DFT results

Pt15CuZn4 (P4/mmm) | r²SCAN | DOS at the Fermi level 0.82 per eV per atom